Computed values

According to r2SCAN+U, MgFeF6 (space group C2, monoclinic) has a ΔV/V_0 on Li insertion of 2.9 %, an average Li intercalation voltage of 6.67 V, a mean binding energy of lithium atoms occupying interstitial voids of 6.67 eV per atom, an incorporated Li content x (atoms/f.u.) of 1 and an energy above the convex hull of competing phases when fully loaded with lithium of 13 meV/atom. According to r2SCAN+U, TmCrO4 (space group I41/amd) (remark: 4f levels left out) has a ΔV/V_0 on Li insertion of 3.3 %, an average Li intercalation voltage of 2.47 V, a mean binding energy of lithium atoms occupying interstitial voids of 2.47 eV per atom, an incorporated Li content x (atoms/f.u.) of 0.5 and an energy above the convex hull of competing phases when fully loaded with lithium of 83 meV/atom. According to r2SCAN+U, yavapaiite-type BaMo(PO4)2 has a swelling on filling with Li of 1.2 %, a mean voltage on filling with Li of 2.95 V, a mean binding energy of Li in the voids of 2.95 eV per atom, an energy above rivals once filled with Li of -9 meV per atom and a mean voltage of filling it with Li of 2.95 V.